DFT results

Compound, Case, Method, Remark, pre-kick Bader charge of the kicked Ge [e], "avg. Bader charge (bonded Ge neighbors, pre-kick) [e]"
"initially bare Ge(100), with buckled dimers (p(2×2)), then modified (added Cl: 9.4 per nm²)", "recoil ejection of GeCl3 from the surface, kick along the outward normal to the group GeCl3 as a whole, which has 1 Ge-Ge bond to the surface and whose Ge lies 1.39 Å below the highest atom, 1.28 nm² cell at 0 K", r2SCAN meta-GGA, Bader's method divides the host's own bonds unreliably, 1.34, 0.08